amorphous In-Ga-Zn oxide (In:Ga:Zn = 1:4:1), Ga atom (bonded to 5 O; 3.11 Å from the defect) at interstitial H (charge +1; as a hydroxyl; nearest metals Ga at 2.5 Å, Ga at 2.6 Å, Ga at 2.6 Å, Ga at 3.1 Å and Ga at 3.2 Å) by r²SCAN (remark: such values missed their lab check; a learned potential made the glass; the sign means little, as η is near 1) → quadrupole coupling C_Q of ⁷¹Ga 10.6 MHz, field-gradient asymmetry η 0.98
amorphous Ga-Zn oxide (Ga:Zn = 5:1), Ga atom (bonded to 4 O; 3.57 Å from the defect) at interstitial H (charge -1; as a hydroxyl; nearest metals Ga at 2.4 Å, Ga at 2.6 Å, Zn at 2.7 Å, Ga at 3.0 Å and Ga at 3.2 Å) by LAK on r²SCAN geometries (remark: such values missed their lab check; a learned potential made the glass; metals trap two of the electrons; includes a lasting rearrangement of the glass) → quadrupole coupling C_Q of ⁷¹Ga -17.8 MHz